First-principles data

We ran r²SCAN on V3GaO8 (vanadium gallium oxide) (#1) and found that its largest local spin magnetic moment μ_spin is 0.768 μ_B.
We ran GGA-PBEsol on a La_i^{×} center in La6Ge2Te3S (#2) (supercell size: 36 atoms) and found that its DOS within ~0.4 eV of E_F is 0.467 states/eV per atom.
We ran LDA on a V_Cs^{×} center (site 1 of 2) in Cs2SeS2 (#36) (supercell size: 40 atoms) and found that its total spin moment m_s of the cell is 0.948 μ_B and its largest local spin magnetic moment μ_spin is 0.137 μ_B.
We ran HSE12 on SnGe2C4Si (I-4) and found that its optical transition energy (median) is 7.419 eV.
We ran GW (G₀W₀@r2SCAN) on a Se_Ge center in rutile germanium dioxide (#136) (dopant: Se, 25%) and found that its calculated largest energy gap near the Fermi level is 2.777 eV and its calculated E_gap (HOMO-LUMO) is 2.777 eV. When undoped GeO2 (rutile, P42/mnm) is measured, the band gap is 4.6 eV.
When the (110) surface of IrRhZnAl intermetallic (#216) (6.3 Å thick film) is calculated with GGA-PBEsol (remark: doubtful), the DOS within ~0.2 eV of E_F is 0.590 states/eV per atom.
When the (11-20) surface of InCrO2 (R-3m) (4.5 Å film) is calculated with r²SCAN, the magnetic moment per atom is 0.72 Bohr magnetons per atom.
We ran MS1 on CaFeCoC2 (I-4m2) and found that its DOS within ~0.4 eV of E_F is 0.392 states/eV per atom.